Simulation summary

Formula; Symmetry; Functional; Quadrupole coupling size (Cl) [MHz]; Highest NQR line (Cl) [MHz]
EuCO2Cl; C2/m; DFT-r2SCAN; 4.09; 2.05